DFT results

Q: What does r²SCAN give for the chlorine–gallium complex (Cl_C–Ga_Si) in 4H-carborundum (lowest-energy structure taken separately for each charge) (remark: not checked against measurements)?
A: The lowest principal elastic dipole moment at charge +2 and E_F = E_v (positive sign: defect expands the lattice) is 13.4 eV, the P_2 (principal elastic dipole components ordered P_1 ≤ P_2 ≤ P_3, positive = expansive), q = +2, E_F = E_VBM is 20.9 eV and the P_1 in the +2 charge state for E_F = E_v (elastic dipole principal values ordered P_1 ≥ P_2 ≥ P_3, positive for dilatation of the crystal) is 24.0 eV.